novgorodovaite (CaCH2O3Cl) was studied in r2SCAN, where its shortest bond length from Ca to its first coordination sphere equals 2.432 Å and its longest Ca–neighbour distance in the first coordination sphere equals 2.497 Å.